MgO (Fm-3m), Nb on Mg's site, charge +2, spin 1/2, about D4h symmetry, nucleus: Mg with 6 O at 2.05 to 2.15 Å, 3.04 Å from the atom with the most spin, mean of 4 alike / DD-PBE0 on HSE06 geometries / ²⁵Mg quadrupolar coupling constant C_Q -1.68 MHz / spin-up minus spin-down electron count in the atom's Voronoi cell 0.002 electrons
cubic gallium phosphide, vacancy-magnesium pair (Va_P–Mg_Ga), charge +1, spin 1/2, about C3v symmetry, nucleus: Mg with 3 P at 2.46 Å, part of the defect, 3.95 Å from the atom with the most spin / DD-PBE0 on HSE06 geometries (remark: this charge is never the stable one) / ²⁵Mg quadrupolar coupling constant C_Q 17.8 MHz / spin-up minus spin-down electron count in the atom's Voronoi cell 0.140 electrons